Si in Fd-3m, Cd on Si's site at the Frank partial of interstitial type, Burgers vector 1/3⟨111⟩, line along ⟨110⟩, fault plane (111), core structure: 5/7 ring, with every atom fourfold, one defect per 15.4 Å of line | HSE06 on r²SCAN geometries (remark: not checked against measurements) | most stable charge state (at the core, Fermi level at mid-gap) 0.00 e | most stable charge state (in the bulk, Fermi level at mid-gap) -1 e | transition level above the bulk valence band (+1/0, in the bulk) 0.20 eV | transition level above the bulk valence band (0/-1, in the bulk) 0.47 eV | transition level above the bulk valence band (-1/-2, in the bulk) 0.83 eV